Simulation summary

DFT-r2SCAN gives LaBrClI (Pm) (strained +3.38% in shear between [100] and [010]) (remark: without LO-TO splitting) a highest optical phonon frequency at Γ of 213 cm^-1.
SCAN predicts that BaSr3Cd2Sb4 (Cm) (remark: doubtful: it includes the strain energy of another functional's geometry) has an excess enthalpy over a mechanical mixture of Cmc21 Ba₂CdSb₂ and Cmc21 Sr₂CdSb₂ of 16.14 meV/atom.